DFT results

compound  space group  system  theory  remark  result  expt.
FeB-type titanium monosilicide  No. 62  uniaxial [001] strain of +1.5%, laterally clamped  PBE  -  mean density of states in a window of roughly ±0.2 eV centred on E$_{F}$ 0.330 states/eV per atom; strain energy per atom 2.905 meV/atom; uniaxial stress (tension positive) 4.348 GPa  -
ZrNb2N3  Immm  +2.4% biaxial strain in the (100) plane  PBEsol  -  mean density of states in a window of roughly ±0.2 eV centred on E$_{F}$ 0.390 states/eV per atom  -
monoclinic Co$_{3}$Cu$_{2}$  No. 12  +1.6% biaxial strain parallel to (100), zero out-of-plane strain  AM05  -  mean density of states in a window of roughly ±0.2 eV centred on E$_{F}$ 1.093 states/eV per atom; DOS spin polarization near E$_{F}$ -69.37 %; highest spin moment of any atom 1.582 Bohr magnetons; strain energy per atom 8.405 meV/atom; average in-plane stress (tensile positive) 7.381 GPa  -
TaNb3As2P2  Cm  -0.8% uniaxial strain along [100]  PBE  -  mean density of states in a window of roughly ±0.2 eV centred on E$_{F}$ 0.164 states/eV per atom; strain energy per atom 0.713 meV/atom; uniaxial stress (tension positive) -1.607 GPa  -
rhombohedral Al$_{3}$Co$_{4}$  No. 166  in the unit cell of Fe$_{3}$Co$_{4}$  PBEsol  -  mean density of states in a window of roughly ±0.2 eV centred on E$_{F}$ 0.873 states/eV per atom; DOS spin polarization near E$_{F}$ 2.38 %; highest spin moment of any atom 0.595 Bohr magnetons  -
cubic Zn$_{3}$Sb$_{2}$ (trizinc diantimonide)  No. 224  -  PBEsol  doubtful  mean density of states in a window of roughly ±0.2 eV centred on E$_{F}$ 0.250 states/eV per atom  -
tetragonal BiSbO$_{4}$ (bismuth antimonate)  No. 115  under 12 GPa  TPSS  -  mean density of states in a window of roughly ±0.2 eV centred on E$_{F}$ 0.145 states/eV per atom  -
delta-tungsten mononitride  No. 187  -  PBE  -  mean density of states in a window of roughly ±0.2 eV centred on E$_{F}$ 0.515 states/eV per atom; average electron speed at the Fermi level 7.066 10⁵ m/s  -
tetragonal C$_{2}$MoTa  No. 123  -  SCAN  -  mean density of states in a window of roughly ±0.2 eV centred on E$_{F}$ 0.450 states/eV per atom; average electron speed at the Fermi level 7.080 10⁵ m/s  -
MgCuO₂  P4/mmm  -  vdW-DF-cx  -  mean density of states in a window of roughly ±0.2 eV centred on E$_{F}$ 0.179 states/eV per atom; average electron speed at the Fermi level 6.414 10⁵ m/s  -
HfTaN2  R3m  -  PBE  -  mean density of states in a window of roughly ±0.2 eV centred on E$_{F}$ 0.430 states/eV per atom; average electron speed at the Fermi level 5.208 10⁵ m/s  -
WC-type tantalum carbide  -  -  PBE  -  mean density of states in a window of roughly ±0.2 eV centred on E$_{F}$ 0.842 states/eV per atom; average electron speed at the Fermi level 3.615 10⁵ m/s  -
monoclinic Co$_{3}$Ni  No. 10  -  PBEsol  -  mean density of states in a window of roughly ±0.2 eV centred on E$_{F}$ 0.843 states/eV per atom; DOS spin polarization near E$_{F}$ -63.74 %; highest spin moment of any atom 1.647 Bohr magnetons  -
MnFeGaAs  P21  -  r2SCAN  -  mean density of states in a window of roughly ±0.2 eV centred on E$_{F}$ 0.539 states/eV per atom; DOS spin polarization near E$_{F}$ -15.15 %; highest spin moment of any atom 2.541 Bohr magnetons  -
tetragonal GeMoSi  No. 107  (001) plane strained biaxially by -1%  PBEsol  -  mean density of states in a window of roughly ±0.2 eV centred on E$_{F}$ 0.138 states/eV per atom; strain energy per atom 4.148 meV/atom; average in-plane stress (tensile positive) -4.673 GPa  -
orthorhombic CrSi$_{4}$W  No. 65  (001) plane strained biaxially by +0.8%  LDA  -  mean density of states in a window of roughly ±0.2 eV centred on E$_{F}$ 0.118 states/eV per atom; average in-plane stress (tensile positive) 4.372 GPa  -
cubic MoW$_{3}$  No. 225  -  r2SCAN  -  mean density of states in a window of roughly ±0.2 eV centred on E$_{F}$ 0.470 states/eV per atom  -
CdNSe3  C2/m  -  LDA  -  mean density of states in a window of roughly ±0.2 eV centred on E$_{F}$ 0.274 states/eV per atom  -
bcc tantalum  -  -  AM05  -  mean density of states in a window of roughly ±0.2 eV centred on E$_{F}$ 1.281 states/eV per atom; average electron speed at the Fermi level 6.207 10⁵ m/s  -
α-iron  -  -  PBE  -  mean density of states in a window of roughly ±0.2 eV centred on E$_{F}$ 0.970 states/eV per atom; average electron speed at the Fermi level 3.972 10⁵ m/s; DOS spin polarization near E$_{F}$ 46.40 %; G$_{VRH}$ 84.68 GPa; Young's modulus (Voigt–Reuss–Hill average) 221.1 GPa; elastic stiffness constant C$_{11}$ 278.1 GPa  shear modulus = 81.6 GPa (293 K), Young's modulus = 211 GPa (bcc), C11 = 234 GPa (single crystal, 300 K)
C15 Zn$_{2}$Zr  -  under 5 GPa  PBEsol  -  mean density of states in a window of roughly ±0.2 eV centred on E$_{F}$ 1.234 states/eV per atom; melting temperature 1635 K  Zn2Zr (fcc, Fd-3m) at ambient pressure: melting point = 1454 K
orthorhombic Si$_{2}$TiV  No. 65  uniaxial [001] strain of +3%, laterally clamped  r2SCAN  -  mean density of states in a window of roughly ±0.2 eV centred on E$_{F}$ 0.624 states/eV per atom; average electron speed at the Fermi level 3.457 10⁵ m/s; strain energy per atom 10.66 meV/atom; uniaxial stress (tension positive) 7.915 GPa  -
Sn3SiC2  P3m1  +2.4% biaxial strain in the (0001) plane, other dimensions held  LDA  -  mean density of states in a window of roughly ±0.2 eV centred on E$_{F}$ 0.330 states/eV per atom  -
monoclinic Al$_{6}$WZr  No. 12  (001) plane strained biaxially by -1%  PBEsol  -  mean density of states in a window of roughly ±0.2 eV centred on E$_{F}$ 0.244 states/eV per atom; strain energy per atom 2.487 meV/atom; average in-plane stress (tensile positive) -2.629 GPa  -
Ta2NbSi6  C222  +2.4% uniaxial strain along [010]  PBE  -  mean density of states in a window of roughly ±0.2 eV centred on E$_{F}$ 0.337 states/eV per atom; strain energy per atom 8.118 meV/atom; uniaxial stress (tension positive) 7.183 GPa  -
Sr2RuSnO6  C2/m  -  LDA  -  mean density of states in a window of roughly ±0.2 eV centred on E$_{F}$ 0.477 states/eV per atom; DOS spin polarization near E$_{F}$ -94.32 %; highest spin moment of any atom 1.298 Bohr magnetons  -
CaPbGe2O6  P4/mmm  -  PBE  -  mean density of states in a window of roughly ±0.2 eV centred on E$_{F}$ 0.006 states/eV per atom  -
Hf2NbMoN4  P-6m2  +1% biaxial strain in the (0001) plane, other dimensions held  PBEsol  -  mean density of states in a window of roughly ±0.2 eV centred on E$_{F}$ 0.444 states/eV per atom; strain energy per atom 4.615 meV/atom; average in-plane stress (tensile positive) 6.968 GPa  -
tetragonal Ge$_{2}$Th$_{3}$  No. 127  (001) plane strained biaxially by -2.25%  rev-vdW-DF2  -  mean density of states in a window of roughly ±0.2 eV centred on E$_{F}$ 0.907 states/eV per atom  -
trigonal S$_{2}$Se$_{2}$SnV  No. 156  (0001) plane strained biaxially by +1.6%  LDA (VWN)  -  mean density of states in a window of roughly ±0.2 eV centred on E$_{F}$ 0.465 states/eV per atom; DOS spin polarization near E$_{F}$ 77.47 %; highest spin moment of any atom 1.135 Bohr magnetons  -
cubic CaPb$_{3}$  No. 221  -  PBEsol  doubtful  mean density of states in a window of roughly ±0.2 eV centred on E$_{F}$ 0.371 states/eV per atom; average electron speed at the Fermi level 5.449 10⁵ m/s  -
trigonal NbPS$_{6}$Sr  No. 149  -  PBEsol  doubtful  mean density of states in a window of roughly ±0.2 eV centred on E$_{F}$ 0.137 states/eV per atom  -